Calculated properties

Q: What does PBE give for In [I4/mmm] (+2.4% biaxial strain in the (001) plane) (remark: doubtful)?
A: The energy relative to the unstrained structure is 3.560 meV/atom.